First-principles data

According to isotropic Eliashberg theory in r2SCAN, Ti4N3 in R-3m has a r2SCAN superconducting transition temperature from isotropic Eliashberg theory of 2.5 K.
At the r2SCAN+rVV10 level, LaRhS3 in Pnma shows a V/N of 19.3 Å³/atom.